First-principles data

| Crystal | Space group | System | observed | Method | Remark | Specific surface energy [J/m^2] |
|---|---|---|---|---|---|---|
| Zr3C | R-3m | (11-20) face, 8.1 Å film | - | LDA | doubtful: it includes the strain energy of another functional's geometry | 2.2 |
| Ba3IrC3N3 | P63/m | (0001) face, 5.7 Å film | - | r2SCAN | - | 0.6 |
| MgZn3S3Se | P3m1 | (11-20) surface, 7.8 Å film | - | HSE06 | - | 0.4 |
| CdO | I4/m | (101) face, 10.4 Å film | CdO (Fm-3m): mean surface energy 0.5 J/m² (rough surface enthalpy from heat of dissolution of powder, heat of solution calorimetry) | HISS | doubtful: it includes the strain energy of another functional's geometry | 0.6 |
| YIrSi | Pnma | (010) surface, 8.4 Å film | - | HSE06 | doubtful: it includes the strain energy of another functional's geometry | 1.8 |
| NpSi | Cmcm | (001) surface, 13.6 Å film | - | r2SCAN | - | 1.4 |
| RbSb | P212121 | (001) surface, 6.4 Å film | - | SevenNet-l3i5 (machine-learned potential) | - | 0.1 |
| Rb2HgO2 | I4/mmm | (110) face, 8.7 Å film | - | HSE06 | - | 0.1 |